DFT results

| formula | symmetry | case | functional | remark | result |
|---|---|---|---|---|---|
| rutile GeO₂ | - | boron substitutional on germanium (B_Ge), 6.25% B-doped | r2SCAN0 | - | computed gap between filled and empty levels 3.143 eV; net spin moment of the cell 1 μB; largest spin moment on one atom 0.821 μB |
| cubic Fr₂NiCl₆ | Fm-3m, #225 | - | HISS+SOC | - | computed band gap 2.63 eV |
| Al7InP8 | P-3m1 | - | r²SCAN | - | density 3.443 g/cm³; mean distance to the nearest neighbour 2.510 Å; lattice constant a 7.251 Å; lattice constant c 5.842 Å; mean distance from Al to its 6 nearest neighbours 2.540 Å; mean distance from In to its 6 nearest neighbours 2.650 Å |
| orthorhombic CsNa₂As | Pmmn, #59 | lithium substitutional on sodium (Li_Na), 1/16 substitution | PET-OMat-S (machine-learned potential) | - | substitution energy -0.20 eV |
| trigonal Na₂ThAs₂ | P-3m1, #164 | (10-11) face, 13.7 Å thick | r2SCAN+SOC | doubtful: it includes the strain energy of another functional's geometry | surface energy 1.44 J/m2 |
| trigonal Ba₂CaS₃ | P-3m1, #164 | arsenic substitutional on sulfur (As_S) (next to 3 Ba and 3 Ca), 1/12 substitution | r²SCAN | - | lattice constant a 4.405 Å; lattice constant c 10.71 Å; mean distance from the doped site to its 6 nearest neighbours 3.141 Å; change in volume per atom 1.387 % |
| monoclinic Fe₂TeSeS₂ | Pm, #6 | - | mBEEF | - | volume 16.2 Å³/atom |
| tetragonal In₄GaNAs₄ | I-4, #82 | (100) face, 13.6 Å thick | HSE | - | ionization potential 5.30 eV |